compound  symmetry  method  remark  enthalpy of mixing ΔH_mix from the P63/mmc end members SiO2 and TiO2 [meV atom⁻¹]
Ti3SiO8  P3m1, no. 156  SevenNet-l3i5+D3(BJ) (machine-learned potential)  doubtful: the cell and its end members may not have kept one structure  9.812